Relaxed structures from a DFT study of the aqueous equilibrium [Cd(CH2N5)(H2O)5]⁺ ⇌ [Cd(CH2N5)(OH)(H2O)4] + H⁺; ligand, in any protonation state: 5-aminotetrazolate

They can include metastable forms and fragments. Learned potentials proposed many of the starting structures.

A dissolved species (1 C, 1 Cd, 11 H, 5 N and 5 O atoms, singlet), relaxed in B3LYP-D4 in a continuum of water:
23
pbc="F F F"
Cd -0.167 -1.042 0.303
N 1.659 1.886 -0.767
C 0.332 1.85 -1.142
N -0.516 0.878 -0.771
N -1.675 1.144 -1.408
N -1.525 2.217 -2.122
N -0.274 2.698 -1.979
H 2.127 2.761 -0.996
H 1.821 1.595 0.2
O 1.857 -1.053 -1.237
O 0.071 -3.042 0.967
O -1.736 -0.358 2.08
O 1.434 0.187 1.761
O -2.268 -1.563 -1.014
H 2.607 -1.513 -0.83
H 2.124 -0.111 -1.265
H 1.015 -3.198 1.116
H -2.159 -1.134 2.482
H -2.468 0.149 1.693
H 2.185 -0.362 2.039
H 1 0.452 2.588
H -2.999 -1.811 -0.427
H -2.443 -0.629 -1.269

A dissolved species (1 C, 1 Cd, 9 H, 5 N and 4 O atoms, singlet), relaxed in B3LYP-D4 in a continuum of water:
20
pbc="F F F"
Cd -0.9 -0.544 -0.625
N 0.514 0.474 2.603
C 1.416 0.082 1.622
N 1.047 -0.449 0.447
N 2.19 -0.648 -0.238
N 3.188 -0.243 0.485
N 2.743 0.223 1.668
H -0.091 -0.29 2.912
H 0.979 0.89 3.41
O -1.581 1.306 0.834
O 0.576 -1.713 -2.246
O -2.684 -1.609 -0.979
O -0.631 1.252 -2.164
H -2.454 1.151 1.229
H -0.944 1.247 1.585
H 1.422 -1.432 -1.828
H 0.566 -1.29 -3.119
H -3.366 -1.247 -0.395
H -1.366 1.885 -2.113
H -0.621 0.955 -3.089

A dissolved species (1 C, 1 Cd, 7 H, 5 N and 3 O atoms, singlet), relaxed in B3LYP-D4 in a continuum of water:
17
pbc="F F F"
Cd -0.341 1.068 -1.046
N 0.28 -1.504 1.234
C -0.871 -0.772 1.494
N -1.232 0.318 0.794
N -2.423 0.706 1.297
N -2.755 -0.12 2.238
N -1.804 -1.065 2.398
H 1.128 -0.934 1.251
H 0.383 -2.299 1.864
O -0.618 2.347 -2.667
O 0.16 -1.195 -1.61
O 1.865 1.335 -0.208
H 0.184 2.306 -3.209
H 0.296 -1.609 -0.725
H 1.008 -1.286 -2.073
H 2.312 2.119 -0.568
H 2.428 0.586 -0.464

A dissolved species (1 C, 1 Cd, 11 H, 5 N and 5 O atoms, singlet), relaxed in B3LYP-D4 in a continuum of water:
23
pbc="F F F"
Cd 0.844 0.642 -0.286
N -0.891 -2.333 0.803
C -1.512 -1.142 1.113
N -1.048 0.058 0.73
N -1.868 0.965 1.3
N -2.772 0.339 1.988
N -2.587 -0.993 1.895
H -1.444 -3.157 1.029
H -0.508 -2.362 -0.145
O 0.23 2.78 0.931
O 2.74 1.373 -0.892
O 1.766 -1.068 1.36
O -0.438 1.611 -2.157
O 0.611 -1.406 -1.681
H 0.045 2.349 -2.562
H 1.469 -1.817 -1.875
H 3.322 0.612 -1.035
H -0.68 2.486 1.161
H 1.076 -1.762 1.38
H 2.553 -1.51 1.007
H 0.114 3.514 0.309
H 0.237 -1.187 -2.549
H -1.259 2.009 -1.824

A dissolved species (1 C, 1 Cd, 11 H, 5 N and 5 O atoms, singlet), relaxed in B3LYP-D4 in a continuum of water:
23
pbc="F F F"
Cd 0.837 0.614 -0.333
N -0.883 -2.343 0.812
C -1.507 -1.15 1.107
N -1.054 0.044 0.695
N -1.871 0.959 1.259
N -2.763 0.341 1.969
N -2.574 -0.991 1.898
H -1.43 -3.165 1.061
H -0.512 -2.39 -0.14
O 0.254 2.749 0.928
O 2.729 1.253 -1.048
O 1.772 -1.066 1.331
O -0.41 1.625 -2.193
O 0.546 -1.441 -1.719
H 0.076 2.37 -2.581
H 1.399 -1.823 -1.981
H 3.403 0.942 -0.427
H -0.664 2.466 1.14
H 1.079 -1.756 1.37
H 2.547 -1.512 0.957
H 0.159 3.489 0.309
H 0.1 -1.231 -2.555
H -1.233 2.016 -1.859

A dissolved species with 12 outer waters (1 C, 1 Cd, 35 H, 5 N and 17 O atoms, singlet), relaxed in B3LYP-D4 in a continuum of water:
59
pbc="F F F"
Cd 0.558 -0.485 -0.512
N -0.951 -3.59 0.449
C -1.857 -2.599 0.138
N -1.514 -1.449 -0.468
N -2.646 -0.734 -0.532
N -3.613 -1.408 0.012
N -3.159 -2.595 0.45
H -1.378 -4.471 0.727
H -0.218 -3.709 -0.254
O -0.138 1.421 0.695
O 2.501 0.526 -0.769
O 0.927 -1.694 1.585
O -0.097 0.391 -2.747
O 1.299 -2.595 -1.426
H 0.526 1.151 -2.84
H 2.285 -2.585 -1.346
H 3.106 -0.114 -1.173
H -0.916 1.332 1.293
H 0.533 -1.196 2.357
H 0.379 -2.501 1.484
H -0.35 2.16 0.075
H 1.088 -2.513 -2.386
H -0.988 0.793 -2.649
O 1.704 2.397 -2.378
H 2.135 1.709 -1.763
H 2.395 2.732 -2.966
O 0.362 -2.027 -3.946
H 0.974 -1.941 -4.692
H 0.181 -1.103 -3.65
O -0.641 3.351 -1.201
H 0.183 3.143 -1.695
H -1.338 2.823 -1.638
O 3.98 -2.348 -0.946
H 4.551 -3.123 -1.052
H 3.948 -2.175 0.032
O -0.069 -0.298 3.63
H -0.878 0.143 3.292
H 0.614 0.417 3.666
O -2.19 1.174 2.533
H -3.109 1.002 2.196
H -2.262 1.981 3.065
O -4.237 2.926 -0.286
H -3.687 3.578 0.173
H -3.634 2.511 -0.944
O 3.553 1.001 1.535
H 4.315 1.585 1.413
H 3.139 0.868 0.608
O -4.69 0.813 1.487
H -4.604 1.55 0.838
H -4.539 -0.003 0.961
O 3.68 -1.774 1.708
H 3.809 -0.798 1.726
H 2.698 -1.859 1.729
O -2.621 1.488 -2.081
H -2.715 0.669 -1.505
H -3.205 1.356 -2.843
O 1.882 1.636 3.593
H 2.502 1.427 2.847
H 2.436 1.632 4.388

A dissolved species with 12 outer waters (1 C, 1 Cd, 33 H, 5 N and 16 O atoms, singlet), relaxed in B3LYP-D4 in a continuum of water:
56
pbc="F F F"
Cd 0.127 0.331 -0.221
N 0.779 1.279 3.152
C 1.897 1.216 2.356
N 1.892 0.755 1.092
N 3.151 0.904 0.643
N 3.871 1.432 1.579
N 3.124 1.646 2.674
H 0.214 0.417 3.127
H 0.979 1.577 4.105
O -0.992 2.19 0.963
O 1.146 -1.327 -1.605
O -1.564 -0.942 0.276
O 0.114 1.576 -2.144
H -1.91 1.857 1.125
H -0.553 2.191 1.839
H 2.078 -1.013 -1.759
H 0.671 -1.211 -2.461
H -2.274 -0.382 0.639
H -0.65 2.208 -2.076
H -0.111 0.94 -2.862
O -0.542 -1.345 2.782
H -1.261 -1.642 3.357
H -0.948 -1.274 1.877
O -1.962 3.221 -1.59
H -2.722 2.596 -1.64
H -1.693 3.199 -0.653
O -3.493 1.113 1.047
H -4.22 1.34 1.645
H -3.835 1.236 0.128
O -0.501 -0.617 -3.672
H -0.598 -0.835 -4.61
H -1.371 -0.821 -3.23
O -2.677 -1.016 -2.164
H -3.074 -1.915 -2.243
H -2.235 -1.025 -1.263
O -3.512 -3.66 -2.013
H -3.163 -4.224 -2.719
H -2.862 -3.747 -1.264
O 3.655 -0.345 -1.78
H 3.748 0.313 -2.486
H 3.579 0.182 -0.94
O 4.122 2.587 5.101
H 4.362 1.796 5.606
H 3.771 2.239 4.24
O 6.609 2.025 1.385
H 5.647 1.801 1.467
H 7.036 1.54 2.107
O -3.971 1.304 -1.642
H -4.827 1.409 -2.083
H -3.609 0.426 -1.934
O -1.775 -3.615 0.078
H -0.86 -3.829 -0.218
H -1.747 -2.627 0.205
O 0.881 -3.923 -0.739
H 1.033 -4.504 -1.5
H 1.024 -3.008 -1.084

A dissolved species with 12 outer waters (1 C, 1 Cd, 37 H, 5 N and 18 O atoms, singlet), relaxed in B3LYP-D4 in a continuum of water:
62
pbc="F F F"
Cd 0.605 -0.462 1.24
N -1.763 -3.103 0.31
C -2.273 -1.842 0.433
N -1.622 -0.796 0.977
N -2.492 0.228 0.942
N -3.603 -0.171 0.413
N -3.512 -1.472 0.08
H -2.276 -3.705 -0.331
H -0.752 -3.141 0.178
O -2.319 2.982 1.481
O 2.764 -0.003 1.25
O 0.709 -2.429 2.658
O 0.275 1.293 -0.503
O 0.955 -2.12 -0.511
H 1.156 1.726 -0.599
H 1.93 -2.132 -0.677
H 3.222 -0.739 0.812
H -2.356 1.995 1.398
H -0.171 -2.615 3.019
H 1.307 -2.344 3.446
H -2.171 3.26 0.552
H 0.548 -1.709 -1.31
H -0.414 1.975 -0.677
O 0.42 0.838 3.237
H 1.323 0.761 3.618
H 0.334 1.795 2.989
O -2.76 -0.472 -3.352
H -3.18 0.291 -2.899
H -3.318 -1.237 -3.078
O 0.139 3.435 2.496
H -0.773 3.322 2.114
H 0.715 3.574 1.728
O 3.881 0.187 -2.463
H 3.574 0.878 -1.831
H 3.155 0.096 -3.125
O 2.469 -2.143 4.711
H 2.777 -1.228 4.482
H 2.038 -2.058 5.575
O -0.17 -0.572 -2.473
H -1.118 -0.561 -2.763
H -0.069 0.159 -1.817
O 3.095 0.304 3.777
H 3.832 0.893 3.996
H 3.09 0.184 2.761
O 1.822 -0.206 -4.271
H 1.039 -0.318 -3.671
H 1.621 0.576 -4.807
O 3.665 -1.965 -0.832
H 3.801 -1.22 -1.479
H 4.173 -2.714 -1.178
O -3.933 1.554 -1.796
H -4.796 1.95 -1.991
H -4.052 1.028 -0.97
O -4.392 -2.505 -2.324
H -5.327 -2.322 -2.497
H -4.224 -2.166 -1.403
O -1.73 3.08 -1.224
H -2.535 2.597 -1.533
H -1.55 3.762 -1.888
O 2.919 1.888 -0.497
H 2.926 1.187 0.248
H 3.37 2.672 -0.151
